PET-OMat-S (machine-learned potential) predicts that FeTi2Si2 (space group C2/m, monoclinic) has an atomic volume of 14.0 Å³ per atom.
r²SCAN gives InSnGaTe3 (space group Fmm2, orthorhombic) an atomic volume of 29.4 Å³ per atom.
MACE-MPA-0 (machine-learned potential) gives CsNaMgO2 (space group C2/c, monoclinic) an atomic volume of 17.5 Å³ per atom.
r²SCAN+rVV10 predicts that W2CoRuCu3Ni (space group C2/m, monoclinic) has an atomic volume of 12.6 Å³ per atom.
PBEsol predicts that Cs3TcO4 (space group I-42m, tetragonal) has an atomic volume of 23.5 Å³ per atom.
MACE-MPA-0 (machine-learned potential) predicts that Bi3SbO2S4 (space group Cm, monoclinic) (remark: doubtful: it relaxed to a cell whose proportions differ from the given one's by over 8%) has an atomic volume of 23.6 Å³ per atom.
PET-OMat-S (machine-learned potential) predicts that V4MnMo3 (space group Im-3m, cubic) has an atomic volume of 13.9 Å³ per atom.
PET-OMat-S (machine-learned potential) gives Au5Cu (space group P-62m, hexagonal) an atomic volume of 17.1 Å³ per atom.